Calculated properties

formula  symmetry  system  theory  minimum of the magnetic-ion character at the VBM and at the CBM (DMFT, 0 if gapless or if the gap is set by a wide band) [%]
Co2AlSi2  P3m1  double counting: fixed, kelvin: 600  PBEsol+DMFT at 600 K with a fixed double counting  0.0
LiMn2SbO6  R3  double counting: following, kelvin: 600  PBEsol+DMFT at 600 K  48
SrCuO2  Cmcm  double counting: following, kelvin: 600  PBEsol+DMFT at 600 K  49
Tl3CrTe3  P63/m  double counting: following, kelvin: 600  PBEsol+DMFT at 600 K  12
MnTcO3  R3c  j: 0.3, double counting: following, kelvin: 600  PBEsol+DMFT at 600 K with J = 0.3 eV  60
LiBaMnAs2  I-4m2  double counting: fixed, kelvin: 600  PBEsol+DMFT at 600 K with a fixed double counting  0.0
MnNi6AlH  F-43m  double counting: fixed, kelvin: 600  PBEsol+DMFT at 600 K with a fixed double counting  0.0
CuPdO2  Pmmm  double counting: following, kelvin: 600  PBEsol+DMFT at 600 K  3